DFT results

isolated slab with 8 metal-atom layers built from bulk P21/c Hf₀.₅Zr₀.₅O₂ in the (110) orientation, Hf/Zr in alternate layers, double-sided adsorption, 1 HF per side, cell area 38 Å² by r2SCAN+rVV10 (remark: not checked against measurements; sensitive to the arrangement of H) → distance between cation planes 1 and 2, counting from the side with the higher vacuum potential 1.392 Å, distance between cation planes 2 and 3, counting from the side with the higher vacuum potential 2.185 Å, distance between cation planes 3 and 4, counting from the side with the higher vacuum potential 1.481 Å, distance between cation planes 4 and 5, counting from the side with the higher vacuum potential 2.139 Å, distance between cation planes 5 and 6, counting from the side with the higher vacuum potential 1.481 Å, distance between cation planes 6 and 7, counting from the side with the higher vacuum potential 2.179 Å